Within GGA-PBEsol, Ni2GeO4 (space group Fd-3m) (+1.5% uniaxial strain along [110]) is found to have a calculated band gap Eg of 0.5 eV.